* methylated a-SiO₂ representing SiOCH, with surface densities of 2.8 nm⁻² for Si-CH₃ and 1.4 nm⁻² for OH, reaction O-H* + SiHCl3 → O-SiCl3* + H2, lateral cell area: 1.45 nm²: optB88-vdW//r2SCAN+rVV10 (remark: r2SCAN+rVV10 missed its lab check on barriers; one patch of a glass that a learned potential made; the slab may have a lower form) activation energy from the adsorbed state 1.71 eV, energy of the transition state with respect to the separated reactants 1.06 eV
* Si(100)-(2×1) slab fully H-capped at the dimers, one H per dimer atom, etch step (*Si)2Si(OH)2 + H2O(g) + NH3(g) → (*Si)Si(OH)3 + *SiH + NH3(g) (H2O breaking the Si-Si back bond, with NH3 as the proton's relay; once the site has reacted with 1 H2O), lateral cell area of 1.18 nm²: RPBE//r2SCAN+rVV10 (remark: r2SCAN+rVV10 missed its lab check on barriers; a higher saddle may lie on the way; the saddle covers only part of the step) activation barrier relative to the adsorbed state 1.40 eV, ETS − E_separated reactants 0.96 eV, reverse activation barrier relative to the adsorbed products 1.44 eV
* β-Si3N4(0001) with 6.0 NH2 and 6.0 NH per nm², reaction N-WCl4* + NH3 → N-WCl3(NH2)* + HCl (co-reactant's ligand exchange; following N-H* + WCl5 → N-WCl4* + HCl; the grafted W is bonded to one N of the surface; one surface proton has also moved), 1.50 nm² cell: rev-vdW-DF2//r2SCAN+rVV10 (remark: r2SCAN+rVV10 missed its lab check on barriers) activation barrier relative to the adsorbed state 1.09 eV, ETS − E(separated reactants) 0.21 eV, ΔE‡_rev (referenced to an intermediate) 0.59 eV, effective energy barrier including the desorption step (largest climb from any state to any later state) 1.57 eV
* (100)-oriented Si₀.₅Ge₀.₅ with a 2×1 surface whose dimer atoms each carry one Cl, etch step (*Ge)SiCl3 → *GeCl + SiCl2(g) (SiCl2 leaving; once the site has reacted with 2 Cl2), at the Si that starts bonded to Cl at 2.07, Cl at 2.07, Cl at 2.08, Cl at 2.69 and Ge at 2.55 Å, whose 2.07 Å bond breaks, whose 2.55 Å bond breaks, 1.22 nm² cell: rev-vdW-DF2//r2SCAN+rVV10 (remark: r2SCAN+rVV10 missed its lab check on barriers; includes the strain of a crowded layer; one random arrangement of the alloy) kinetic barrier 0.96 eV